DFT-r2SCAN gives Cu$_2$Au$_2$Ga (C2/c) an interband ε2 (3 eV) of 8.4 and an interband ε2 (5 eV) of 5.4. r2SCAN+rVV10 gives Cs$_2$Gd$_2$Bi$_2$S (I4/mmm) an interband ε2 (0.5 eV) of 1.1, an interband ε2 (0.75 eV) of 1.4, an interband ε2 (1 eV) of 2.4, an interband ε2 (1.25 eV) of 4.8, an interband ε2 (1.5 eV) of 5.7 and an interband ε2 (2 eV) of 5.2.